Task: estimate the DFT (r2SCAN) result for Na2NpF8 in I4/mmm.
Answer: calculated band gap Eg 0.8 eV

Task: estimate the r2SCAN+U shifted to the HSE06 gap result for CoSn3(PO4)4 in Pm.
Answer: n(0) 1.80, electronic dielectric constant 3.25, RI at 589 nm 1.85, zero-frequency electronic birefringence Δn(0) 0.020, optical birefringence at 589 nm 0.040 and energy at which direct absorption first reaches 1 per micrometre 2.90 eV

Task: estimate the DFT (r2SCAN) result for Tutton salt Rb2Mg(SeO4)2·6H2O.
Answer: electron effective mass for density of states calculations 0.62 m₀, NC (300 K) 1.2e+19 cm⁻³, energy separation to the next conduction band 0.54 eV, mdh* 32 m₀, effective DOS Nv (T = 300 K) 4.6e+21 cm⁻³ and energy offset between the first and second valence bands 0.00 eV

Q: What does r2SCAN+rVV10 give for BaSrSiSe4 in P21/m?
A: The energy above the convex hull is 0.0 meV/atom, the cohesive energy of the solid is 4.51 eV per atom and the D_calc is 4.67 g/cc.

Task: estimate the DFT (r2SCAN) result for RuO3 in P6322.
Answer: interband ε2 at 3 eV 9.5 and interband ε2 at 5 eV 2.6

Q: What does r2SCAN+rVV10 give for SrHgAl2Br8 in R-3?
A: The ⟨V_Bader⟩(Sr) is 20.1 Å³, the ⟨V_Bader⟩(Hg) is 42.1 Å³, the ⟨V_Bader⟩(Al) is 5.4 Å³ and the ⟨V_Bader⟩(Br) is 40.3 Å³.

Task: estimate the DFT (r2SCAN) result for Zr2Al3Si2 in C2/m.
Answer: calculated band gap Eg 0.0 eV

Task: estimate the DFT (r2SCAN) result for MnCoSn in Pmmn.
Answer: calculated band gap with SOC 0.00 eV

Task: estimate the DFT (r2SCAN) result for LaMg4Ga3 in P4/mmm.
Answer: nearest-neighbour spacing d(Ga–Ga) 2.41 angstrom, first-neighbor distance r(Mg–Ga) 2.75 angstrom and first-neighbor distance r(La–Ga) 3.41 angstrom

Task: estimate the DFT (r2SCAN) result for PbIr4S8 in C2.
Answer: average QTAIM charge of Pb 1.01 e, average QTAIM charge of Ir 0.61 e and average QTAIM charge of S -0.43 e

Task: estimate the DFT (r2SCAN) result for Cu2MnGaS4 in I-42m.
Answer: real part of the dielectric function at 633 nm 4.6 and imaginary part of the relative permittivity at 633 nm 0.56

Q: What does DFT (r2SCAN) give for NdPd2Ge in Pnma?
A: The unscreened plasma frequency is 2.28 eV, the root-mean-square Fermi velocity is 3.13 ×10⁵ m/s, the ρ·λ is 31.7 ×10⁻¹⁶ Ω m², the ωp,min is 1.74 eV, the maximum Drude plasma frequency is 2.52 eV and the ρλ along the most favorable axis is 25.8 ×10⁻¹⁶ Ω m².

Q: What does DFT (r2SCAN) give for Ba3Y2F12 in P4/mbm?
A: The CBM effective mass is 1.20 m₀.

Task: estimate the DFT (r2SCAN) result for GaS2BrO8 in C2/m.
Answer: energy above the convex hull 56 meV/atom, cohesive energy of the solid 4.01 eV per atom and D_calc 3.19 g/cc

Task: estimate the DFT (r2SCAN) result for CaAu2Zn9 in I41/amd.
Answer: Fermi-level density of states g(EF) in the presence of SOC 0.29 per eV per atom

Q: What does r2SCAN+U shifted to the HSE06 gap give for Li2AlCrO4 in P2/m?
A: The RI (λ = 589 nm, ⊥ ab plane) is 1.80, the index of refraction along b at a wavelength of 589 nm is 1.90 and the refractive index at 589 nm for light polarized along a is 1.91.

Q: What does DFT (r2SCAN) give for Sr2PtGa3 in Pmm2?
A: The calculated band gap with SOC is 0.00 eV.

Task: estimate the DFT (r2SCAN) result for Ni13Ga9 in C2/m.
Answer: ΔHf -0.4 eV per atom

Q: What does DFT (r2SCAN) give for Sc6AuZn3 in P21/m?
A: The unscreened plasma frequency is 1.52 eV, the root-mean-square Fermi velocity is 1.72 ×10⁵ m/s, the ρ·λ is 39.4 ×10⁻¹⁶ Ω m², the ωp,min is 1.42 eV, the maximum Drude plasma frequency is 1.69 eV and the ρλ along the most favorable axis is 34.5 ×10⁻¹⁶ Ω m².

Q: What does DFT (r2SCAN) give for CaCu2Ge2 in I4/mmm?
A: The bulk resistivity times mean free path along the axis where the product is largest is 14.6 ×10⁻¹⁶ Ω m².

Task: estimate the DFT (r2SCAN) result for Li3Tc2O6 in C2/m.
Answer: electron effective mass at 3° from the a axis 1.1 m₀, electron effective mass along the b axis 2.5 m₀ and electron effective mass along a direction 3° from the reciprocal axis c* 9.7 m₀

Task: estimate the DFT (r2SCAN) result for Ti4C3N in R-3m.
Answer: Ti 3d orbital occupancy per atom 2.6, occupied Ti 3d band centre relative to EF -3.66 eV, C 2p orbital occupancy per atom 3.4, occupied C 2p band centre relative to EF -3.49 eV, N 2p orbital occupancy per atom 4.2 and occupied N 2p band centre relative to EF -4.91 eV

Task: estimate the r2SCAN+U result for SrVF6 in P-1.
Answer: K/μ 2.26, vl 4.35 km/s, shear-wave speed cs 2.30 km/s, average acoustic velocity 2.57 km/s, ΘD 329 K and lower limit of lattice thermal conductivity 0.92 W m⁻¹ K⁻¹

Q: What does r2SCAN+U+rVV10 give for RbMgMnCl6 in C2?
A: The fully spin-polarised energy range at the top of the valence band is 0.65 eV and the energy of the other spin channel's band edge above the conduction band minimum is 2.63 eV.